Calculations on the (110) surface plane of Hf$_3$TaFe$_4$ (P4/mmm) (d$_{slab}$ = 8.7 Å) with DFT-PBEsol yield an electronic DOS in a window of about ±0.2 eV centered on the Fermi energy of 0.870 states/eV per atom, a spin polarization near the Fermi level of -19.29 % and a largest local spin magnetic moment μ$_{spin}$ of 0.425 μB.

With DFT (LDA), we obtain for the (100) surface plane of YRhBi$_2$ (P4/nmm) (d$_{slab}$ = 9.0 Å) an electronic DOS in a window of about ±0.2 eV centered on the Fermi energy of 0.488 states/eV per atom.